Computed values

monoclinic HfO$_2$, interstitial C, net spin 0 μB at charge 0 and 1 μB at charge -1, in a metastable form at charge 0
functional: HISS
remark: a lower electronic state was found; one charge is never the lowest (negative U); the host also self-traps holes; such values missed their lab check
spectral width of the emission at T = 0 K (h⁺ capture, initial q = -1): 0.62 eV

c-Si, Pt–Sn defect pair (Pt$_{Si}$–Sn$_{Si}$), net spin 1 μB at charge +1 and 0 μB at charge 0
functional: DFT (r2SCAN)
remark: the spin is unsure; such values missed their lab check
PL FWHM (0 K, electron capture, initial charge +1): 0.10 eV

monoclinic Ga$_2$O$_3$, O-site vacancy, on the O site with 3 Ga neighbours at a mean 1.87 Å, net spin 1 μB at charge +1 and 0 μB at charge 0, in a metastable form at charge +1
functional: hybrid DFT (HSE06)
remark: one charge is never the lowest (negative U); such values missed their lab check
PL FWHM (0 K, electron capture, initial charge +1): 0.53 eV

4H-SiC, Cl dopant on a C site, on the hexagonal site of C, net spin 0 μB at charge +3 and 1 μB at charge +2, in a metastable form at charge +3
functional: hybrid DFT (HSE06)
remark: such values missed their lab check
PL FWHM (0 K, electron capture, initial charge +3): 0.26 eV
spectral width of the emission at T = 0 K (h⁺ capture, initial q = +2): 0.45 eV

beta-Si3N4 (space group P63/m), interstitial N, net spin 1 μB at charge -2 and 0 μB at charge -3, in a metastable form at charge -2
functional: DD-r²SCAN
remark: one charge is never the lowest (negative U); an unsure charge correction; such values missed their lab check
PL FWHM (0 K, electron capture, initial charge -2): 0.65 eV
spectral width of the emission at T = 0 K (h⁺ capture, initial q = -3): 0.62 eV

alpha-quartz SiO$_2$ (space group P3$_2$21), interstitial Au, net spin 1 μB at charge 0 and 0 μB at charge -1, in a metastable form at charge -1
functional: DD-r²SCAN
remark: one charge is never the lowest (negative U); such values missed their lab check
PL FWHM (0 K, electron capture, initial charge 0): 0.65 eV
spectral width of the emission at T = 0 K (h⁺ capture, initial q = -1): 0.61 eV